Calculated properties

crystal & system & method & remark & segregation energy relative to the film center (negative = favorable) [eV per Al] \\
\hline
a free-standing (010) film of 6 cation layers cut from polar orthorhombic (Pca21) HfO2 & polar axis c, 2×1 cell, bare, doped with 1 Al for Hf and 1 interstitial H per 53 Å² cell, dopants in the second cation layer at the face with the higher vacuum level before doping & r2SCAN on r2SCAN+rVV10 geometries & the same calculation in r2SCAN+rVV10 missed its lab check & -0.874 \\
a free-standing (100) film of 6 cation layers cut from β (C2/m) Ga2O3 & indexed on a 12.2 × 3.0 × 5.8 Å cell, 2×1 cell, bare, doped with 1 Al for Ga per 35 Å² cell, dopants in the outermost cation layer & r2SCAN on r2SCAN+rVV10 geometries & the same calculation in r2SCAN+rVV10 missed its lab check & 0.179 \\
a free-standing (-111) film of 6 cation layers cut from monoclinic (P21/c) ZrO2 & bare, doped with 1 Al for Zr and 1 F for O per 44 Å² cell, dopants in the outermost cation layer & LDA on r2SCAN+rVV10 geometries & the same calculation in r2SCAN+rVV10 missed its lab check & -0.928 \\